Simulation summary

At the PBEsol level, a neutral native indium interstitial in In2GeSiO7 (space group Cm, No. 8) (33-atom simulation cell) shows a largest shift of a host atom of 1.071 Å.